DFT results

Within r2SCAN with HSE06 band edges, a F substitutional on O (F_O) in LaSb3O9 in #63 (8f position, fractional coordinates 0, 0.16, 0.62, synthesis conditions most favouring the defect) (remark: further charges may be stable) is found to have a formation energy with Fermi level at valence band top (charge +1) of -1.60 eV and a formation energy with Fermi level at valence band top (charge -1) of 4.94 eV. Within r2SCAN+rVV10, the BaAu2SnS4(010) surface in #20 (Ba-terminated, with 2 S beneath) is found to have a calculated gap at face of 0.97 eV.